Calculated properties

near-interface trivalent germanium (two Ge back bonds, one O back bond), GeO2 on Ge(001), 0.9 Å into the Ge from interface 1, total charge 0, reaction: Ge• + HF → Ge-F + H by r²SCAN (remark: one path at one site in one model; a route with other bond changes is lower; an end point may not be fully relaxed; more than one step, with one saddle converged; not checked against measurements) -> transition-state energy relative to the isolated neutral dangling bond and gas-phase HF 1.39 eV